Calculated properties

At the one-shot HSE06 on r2SCAN+rVV10 orbitals and geometries level, an unsupported (-101) nanosheet comprising 8 cationic layers of m-ZrO2 (P21/c) (uncovered surfaces, 1×2 periodic cell) (remark: not checked against measurements; the k-mesh can miss a band edge) shows an electron affinity (from the bulk band edge, mean of both faces) of 2.09 eV.